fcc Ti
functional: LDA
DOS at the Fermi level: 1.661 states/eV per atom
Fermi velocity averaged over the Fermi surface: 3.646 10⁵ m/s

AgF (Pm-3m), +2% biaxial strain in the (001) plane
functional: LDA
remark: doubtful
DOS near EF (about ±0.2 eV): 0.147 states/eV per atom